Simulation summary

Within r2SCAN, Ga4AlN2As3 [R3m] (+2% uniaxial strain along [1-100]) is found to have a ⟨ε_⊥⟩ of -0.614 %.
Nb2GaC MAX phase [P63/mmc] (+0.5% uniaxial strain along [0001]) was studied in r2SCAN, where its ⟨ε_⊥⟩ equals -0.172 %.
Ba3SrMg4 [#123] (uniaxial strain ε = +1.5% along [001]) was studied in r2SCAN, where its ⟨ε_⊥⟩ equals -0.631 %.
NbW3Se5Te3 [#156] (uniaxial strain ε = -3% along [0001]) was studied in r²SCAN+rVV10, where its ⟨ε_⊥⟩ equals 0.219 %.
Within r2SCAN, Fe2PtAl3 [P4/mmm] (-1% uniaxial strain along [100]) (remark: doubtful: the k-mesh, or the interpolation on it, may be too coarse) is found to have a ⟨ε_⊥⟩ of 0.552 %.
Within r2SCAN, IrIn6O12 [R-3] (-0.5% uniaxial strain along [0001]) is found to have a ⟨ε_⊥⟩ of 0.165 %.
CsLaSn2O6 [P4/mmm] (-0.5% uniaxial strain along [001]) was studied in r2SCAN, where its ⟨ε_⊥⟩ equals 0.126 %.
Within r2SCAN, Ga2S3 [#8] (uniaxial strain ε = +0.8% along [001]) is found to have a ⟨ε_⊥⟩ of -0.149 %.